Compound & Symmetry & Functional & Remark & Result \\
\hline
AlGa$_2$In$_5$Se$_4$Te$_4$ & Pm & rev-vdW-DF2 & - & volume 31 Å³/atom \\
NiRh$_3$ & Pm-3m & r2SCAN meta-GGA & doubtful & mean Fermi velocity 4.727 10⁵ m/s \\